Computed values

| Formula | Space group | System | Method | Result | experimental value |
|---|---|---|---|---|---|
| CaGe2O5 | P-1 | - | HSE06 | strong-absorption edge at α = 10 × 10⁴ cm⁻¹ 5.969 eV; power reflection coefficient at 589 nm 8.487 %; real refractive index (589 nm) 1.822; optical extinction coefficient at a wavelength of 589 nm 0.000; real refractive index (193 nm) 2.126; optical extinction coefficient at a wavelength of 193 nm 0.219 | - |
| LiOsF6 | R-3 | - | LC-ωPBE | largest single-site spin moment (m_max) 2.427 Bohr magnetons | - |
| Be2BO3H | R-3c, #167 | (0001) plane strained biaxially by -3% | PBEsol | atomic volume 9.3 Å³/atom | - |
| MnRuRhGe | F-43m, #216 | (001) plane strained biaxially by -3% | LDA | orbital contribution to the magnetic moment of the most magnetic element 0.044 Bohr magnetons; ⟨σ∥⟩ (tension positive) -6.507 GPa | - |
| MnIrCoPb | F-43m, #216 | - | optB88-vdW | magnetic moment per atom 1.26 μB per atom | - |
| Hf2CrNi | P4/mmm | - | r2SCAN | single-crystal elastic constant C12 86.39 GPa; single-crystal elastic constant C13 101.4 GPa; single-crystal elastic constant C33 182.6 GPa; single-crystal elastic constant C44 66.91 GPa; largest single-site spin moment (m_max) 2.127 Bohr magnetons; isotropic Poisson ratio (VRH) 0.305 | - |
| Li2CdSTe | P3m1, #156 | - | r2SCAN | conduction-band effective mass 0.20 mₑ | - |
| MnCoGe | I4mm, #107 | - | LDA (VWN) | magnetic moment per atom 0.91 μB per atom | MnCoGe (TiNiSi type, Pnma): saturation moment per atom = 1.38 μB |